Calculated properties

Crystal  System  Method  Remark  ΔE_ads for the molecularly adsorbed state (negative = stable) [eV]
a-SiO2 (4.1 OH/nm²)  trimethylaluminium adsorbed on a full inhibitor layer of (dimethylamino)trimethylsilane (bound by SiMe3(NMe2) + H* → SiC3H9* + C2H7N; 2.8 per nm²), less one molecule per cell,, 1.45 nm² cell  ωB97M-V//r2SCAN+rVV10  not checked against measurements; one patch of a glass that a learned potential made; the slab has a lower form  -0.97